Calculated properties

| Formula | System | Functional | Remark | Result |
|---|---|---|---|---|
| V_O with 2 added Cl near the a-SiO<sub>2</sub>/a-InGaZnO<sub>4</sub> interface | 0.8 Å deep in a-InGaZnO<sub>4</sub>, measured from interface 1 | TASK | one site in one model; one charge is only metastable; includes a wider rearrangement of the stack; its depth differs with its charge; the same calculation in HSE06 missed its lab check | ε(+2/+1) − E<sub>VBM</sub>, a-InGaZnO<sub>4</sub> -0.51 eV; ε(+2/0) − E<sub>VBM</sub>, a-InGaZnO<sub>4</sub> -0.12 eV |
| amorphous In-Ga-Zn oxide (In:Ga:Zn = 4:1:1) | In atom (neighbours O at 2.07, 2.13, 2.15, 2.16, 2.24 and 2.37 Å; nearest metal Zn at 2.94 Å; 2.81 Å from the defect) at interstitial H (charge +1; as a hydroxyl; nearest metals In at 2.5 Å, In at 2.6 Å, In at 2.8 Å, Ga at 3.1 Å and In at 3.1 Å) | HSE06 ΔSCF on r2SCAN geometries | not checked against measurements; a learned potential made the glass; without the cell's charged background, about 0.2 eV higher per unit of positive charge | In 3d core-level shift (CLS) from the mean In binding energy in the pristine film 0.15 eV |